Calculated properties

At the DFT (LDA) level, Te-doped monoclinic ZrO2 (P21/c) with 6.25% of cation sites substituted (stress-free, one quasi-random Zr30Te2O64 cell) (remark: not checked against measurements) shows an energy relative to the polar o-phase (Pca2_1) of -40.2 meV per formula unit. According to DFT (r2SCAN), tetragonal (P42/nmc) Hf0.5Zr0.5O2 with Al on 12.5% of the cation sites, Ce on 6.25% of the cation sites and compensating vacancies on 3.12% of the O sites (stress-free, one quasi-random Hf13Zr13Al4Ce2O62 cell) (remark: the same calculation in r2SCAN+rVV10 missed its lab check; the tetragonal cell is distorted, and is tetragonal only on average) has an energy relative to the polar o-phase (Pca2_1) of -54.8 meV per formula unit. At the r²SCAN+rVV10 level, antipolar orthorhombic (Pbca) Hf0.5Zr0.5O2 with V on 12.5% of the cation sites and N on 6.25% of the anion sites (stress-free, one quasi-random Hf14Zr14V4O60N4 cell) (remark: not checked against measurements) shows an energy relative to the polar o-phase (Pca2_1) of 18.0 meV per formula unit. According to HSE06 on r²SCAN+rVV10 geometries, the nonpolar Pbcn phase of Hf0.5Zr0.5O2 with 6.25% cation-site V and 3.12% anion-site N substitution (stress-free, one quasi-random Hf15Zr15V2O62N2 cell) (remark: not checked against measurements) has an energy relative to the polar o-phase (Pca2_1) of 5.1 meV per formula unit. At the DFT-PBEsol level, the P21/c monoclinic phase of Hf0.5Zr0.5O2 with Ca dopants on 6.25% of cation sites and Nb co-dopants on 12.5% (stress-free, one quasi-random Hf13Zr13Nb4Ca2O64 cell) (remark: not checked against measurements) shows an energy relative to the polar o-phase (Pca2_1) of -69.7 meV per formula unit. At the DFT (r2SCAN) level, monoclinic P21/c Hf0.5Zr0.5O2 with 18.8% cation-site Sc doping and 4.69% of O sites vacant for charge compensation (stress-free, one quasi-random Hf13Zr13Sc6O61 cell) (remark: not checked against measurements; the polar phase is strongly distorted; a more distorted form of the stress-free polar phase is lower) shows an energy relative to the polar o-phase (Pca2_1) of -52.3 meV per formula unit. At the DFT (r2SCAN) level, antipolar orthorhombic (Pbca) ZrO2 with Al on 6.25% of the cation sites and F on 3.12% of the anion sites (stress-free, one quasi-random Zr30Al2O62F2 cell) (remark: not checked against measurements) shows an energy relative to the polar o-phase (Pca2_1) of 11.3 meV per formula unit. At the r²SCAN+rVV10 level, Lu,Nb co-doped antipolar orthorhombic Pbca ZrO2 with 6.25% Lu and 6.25% Nb on the cation sites (stress-free, one quasi-random Zr28Lu2Nb2O64 cell) (remark: not checked against measurements) shows an energy relative to the polar o-phase (Pca2_1) of -13.1 meV per formula unit. According to DFT (LDA), monoclinic P21/c HfO2 with 9.38% cation-site Co doping and 4.69% of O sites vacant for charge compensation (stress-free, one quasi-random Hf29Co3O61 cell) (remark: not checked against measurements) has an energy relative to the polar o-phase (Pca2_1) of -41.7 meV per formula unit. At the DFT-PBEsol level, monoclinic P21/c HfO2 with 12.5% cation-site Y doping and 3.12% of O sites vacant for charge compensation (stress-free, one quasi-random Hf28Y4O62 cell) (remark: not checked against measurements) shows an energy relative to the polar o-phase (Pca2_1) of -33.7 meV per formula unit. At the r²SCAN+rVV10 level, antipolar o-ZrO2 (Pbca) containing 6.25% Al and 3.12% Ce on a cation basis plus compensating V_O on 1.56% of the O sublattice (stress-free, one quasi-random Zr29Al2CeO63 cell) (remark: not checked against measurements) shows an energy relative to the polar o-phase (Pca2_1) of -2.7 meV per formula unit. At the DFT (r2SCAN) level, charge-compensated Pb-doped tetragonal ZrO2 (P42/nmc) with Pb on 3.12% of cation sites and vacancies on 1.56% of O sites (stress-free, one quasi-random Zr31PbO63 cell) (remark: the same calculation in r2SCAN+rVV10 missed its lab check) shows an energy relative to the polar o-phase (Pca2_1) of 29.3 meV per formula unit. According to r²SCAN+rVV10, non-polar orthorhombic (Pbcn) HfO2 with N on 9.38% of the anion sites and compensating vacancies on 4.69% of the O sites (stress-free, Hf32O55N6 cell) (remark: not checked against measurements) has an energy relative to the polar o-phase (Pca2_1) of 167.9 meV per formula unit. According to r²SCAN+rVV10, the tetragonal polymorph of Hf0.5Zr0.5O2 (P42/nmc) with tellurium replacing 6.25% of the host cations (stress-free, one quasi-random Hf15Zr15Te2O64 cell) (remark: this method missed its lab check) has an energy relative to the polar o-phase (Pca2_1) of 69.3 meV per formula unit. According to DFT (r2SCAN), monoclinic (P21/c) Hf0.5Zr0.5O2 with La on 12.5% of the cation sites, Si on 6.25% of the cation sites and compensating vacancies on 3.12% of the O sites (stress-free, one quasi-random Hf13Zr13La4Si2O62 cell) (remark: not checked against measurements) has an energy relative to the polar o-phase (Pca2_1) of 9.1 meV per formula unit. According to HSE06 on r²SCAN+rVV10 geometries, charge-compensated Pb-doped tetragonal HfO2 (P42/nmc) with Pb on 3.12% of cation sites and vacancies on 1.56% of O sites (stress-free, one quasi-random Hf31PbO63 cell) (remark: the same calculation in r2SCAN+rVV10 missed its lab check; the tetragonal cell is distorted, and is tetragonal only on average) has an energy relative to the polar o-phase (Pca2_1) of 54.2 meV per formula unit. According to r²SCAN+rVV10, centrosymmetric orthorhombic (Pbcn) HfO2 with Gd dopants on 6.25% and Ta dopants on 6.25% of the metal sites (stress-free, one quasi-random Hf28Gd2Ta2O64 cell) (remark: not checked against measurements) has an energy relative to the polar o-phase (Pca2_1) of 61.0 meV per formula unit. According to HSE06 on r²SCAN+rVV10 geometries, tetragonal (P42/nmc) HfO2 with Te on 12.5% of the cation sites (stress-free, one quasi-random Hf28Te4O64 cell) (remark: the same calculation in r2SCAN+rVV10 missed its lab check; the tetragonal cell is distorted, and is tetragonal only on average) has an energy relative to the polar o-phase (Pca2_1) of 58.1 meV per formula unit. At the DFT-PBEsol level, the P21/c monoclinic phase of HfO2 with Al dopants on 6.25% of cation sites and Nb co-dopants on 6.25% (stress-free, one quasi-random Hf28Al2Nb2O64 cell) (remark: not checked against measurements) shows an energy relative to the polar o-phase (Pca2_1) of -60.2 meV per formula unit. At the r²SCAN+rVV10 level, tetragonal (P42/nmc) HfO2 with La on 6.25% of the cation sites, Y on 6.25% of the cation sites and compensating vacancies on 3.12% of the O sites (stress-free, one quasi-random Hf28La2Y2O62 cell) (remark: this method missed its lab check; the tetragonal cell is distorted, and is tetragonal only on average) shows an energy relative to the polar o-phase (Pca2_1) of -2.5 meV per formula unit. According to DFT (LDA), charge-compensated Sc-doped tetragonal Hf0.5Zr0.5O2 (P42/nmc) with Sc on 12.5% of cation sites and vacancies on 3.12% of O sites (stress-free, one quasi-random Hf14Zr14Sc4O62 cell) (remark: the same calculation in r2SCAN+rVV10 missed its lab check) has an energy relative to the polar o-phase (Pca2_1) of -9.8 meV per formula unit. At the HSE06 on r²SCAN+rVV10 geometries level, tetragonal P42/nmc HfO2 co-doped with Sc on 12.5% of cation sites and F on 6.25% of anion sites (stress-free, one quasi-random Hf28Sc4O60F4 cell) (remark: the same calculation in r2SCAN+rVV10 missed its lab check; the tetragonal cell is distorted, and is tetragonal only on average) shows an energy relative to the polar o-phase (Pca2_1) of 44.7 meV per formula unit. According to DFT-PBEsol, monoclinic (P21/c) HfO2 with Sc on 12.5% of the cation sites and Ta on 12.5% of the cation sites (stress-free, one quasi-random Hf24Sc4Ta4O64 cell) (remark: not checked against measurements) has an energy relative to the polar o-phase (Pca2_1) of -61.2 meV per formula unit. According to DFT (LDA), Ti-doped orthorhombic Pbcn HfO2 with 12.5% of cation sites doped (stress-free, one quasi-random Hf28Ti4O64 cell) (remark: not checked against measurements) has an energy relative to the polar o-phase (Pca2_1) of 82.1 meV per formula unit. According to r²SCAN+rVV10, antipolar orthorhombic (Pbca) ZrO2 with In on 12.5% of the cation sites and compensating vacancies on 3.12% of the O sites (stress-free, one quasi-random Zr28In4O62 cell) (remark: not checked against measurements) has an energy relative to the polar o-phase (Pca2_1) of -7.8 meV per formula unit. According to DFT (LDA), m-HfO2 (space group P21/c) with substitutional Gd at 12.5% and Ti at 6.25% of cation sites plus charge-compensating vacancies at 3.12% of O sites (stress-free, one quasi-random Hf26Gd4Ti2O62 cell) (remark: not checked against measurements; the polar phase is strongly distorted) has an energy relative to the polar o-phase (Pca2_1) of -16.5 meV per formula unit. At the r²SCAN+rVV10 level, monoclinic P21/c Hf0.5Zr0.5O2 with 12.5% cation-site Al doping and 3.12% of O sites vacant for charge compensation (stress-free, one quasi-random Hf14Zr14Al4O62 cell) (remark: not checked against measurements; the polar phase is strongly distorted; a more distorted form of the stress-free polar phase is lower) shows an energy relative to the polar o-phase (Pca2_1) of -49.4 meV per formula unit. At the r²SCAN+rVV10 level, In,Ta co-doped antipolar orthorhombic Pbca Hf0.5Zr0.5O2 with 6.25% In and 6.25% Ta on the cation sites (stress-free, one quasi-random Hf14Zr14In2Ta2O64 cell) (remark: not checked against measurements) shows an energy relative to the polar o-phase (Pca2_1) of -15.2 meV per formula unit. At the DFT-PBEsol level, antipolar orthorhombic Pbca ZrO2 with a strontium cation fraction of 3.12% and a compensating oxygen-vacancy concentration of 1.56% of O sites (stress-free, one quasi-random Zr31SrO63 cell) (remark: not checked against measurements) shows an energy relative to the polar o-phase (Pca2_1) of -10.6 meV per formula unit. According to DFT-PBEsol, the P21/c monoclinic phase of HfO2 with Al dopants on 12.5% of cation sites and Ta co-dopants on 12.5% (stress-free, one quasi-random Hf24Al4Ta4O64 cell) (remark: not checked against measurements) has an energy relative to the polar o-phase (Pca2_1) of -69.3 meV per formula unit. According to HSE06 on r²SCAN+rVV10 geometries, antipolar orthorhombic (Pbca) Hf0.5Zr0.5O2 with Sn on 6.25% of cation sites and uncompensated O vacancies on 1.56% of O sites (stress-free, one quasi-random Hf15Zr15Sn2O63 cell) (remark: not checked against measurements) has an energy relative to the polar o-phase (Pca2_1) of -3.2 meV per formula unit. According to DFT-PBEsol, non-polar orthorhombic (Pbcn) HfO2 with W on 6.25% of the cation sites and compensating vacancies on 3.12% of the cation sites (stress-free, one quasi-random Hf29W2O64 cell) (remark: not checked against measurements) has an energy relative to the polar o-phase (Pca2_1) of 41.8 meV per formula unit.